Simulation summary

TaCrSiC₃ (P3m1), with the lattice vectors of TaMoSiC₃ by DFT (PBEsol) => total magnetic moment per atom 0.3 Bohr magnetons per atom
elemental ruthenium (Ru), +3% [112̄0] uniaxial strain, lateral dimensions fixed by HSE06 hybrid DFT => electronic DOS in a window of about ±0.2 eV centered on the Fermi energy 0.648 states/eV per atom, ⟨v_F⟩ 7.917 10⁵ m/s, total energy per atom referenced to zero strain 23.41 meV/atom, uniaxial tensile stress (negative in compression) 17.78 GPa
In2Ga2STe3 (P3m1), -1.5% biaxial strain in the (0001) plane by rVV10 => volume per atom 31 Å³ per atom
GaAl5P6 (Pmm2), on the lattice of GaAl5As6 by DD-PBE0 => calculated smallest direct gap 2.355 eV
lead dibromide (PbBr₂) (Fm3̄m) by HSE06 hybrid DFT => lowest zone-center optical phonon frequency (negative if imaginary) 41.57 cm-1
Al₄NPAs₂ (P4̄2m), (001) plane strained biaxially by -2% by r2SCAN meta-GGA => volume per atom 18 Å³ per atom
Na2CdS2 (P3m1) by PET-OMAD-S (machine-learned potential) => Voigt–Reuss–Hill shear modulus 15.94 GPa, polycrystalline Young's modulus (Hill) 41.19 GPa, C11 68.00 GPa, C12 34.83 GPa, C13 19.55 GPa, C33 36.08 GPa
ScCu4Ga (Cmmm) by r2SCAN meta-GGA => e-ph coupling constant 0.417, electron mean free path at 300 K 7.139 nm